Calculated properties

When Ru<sub>2</sub>O<sub>3</sub>(SO<sub>4</sub>) (space group P-1) is calculated with r2SCAN+rVV10, the density is 5.03 g cm⁻³ and the cohesive energy of the solid is 4.84 eV/atom.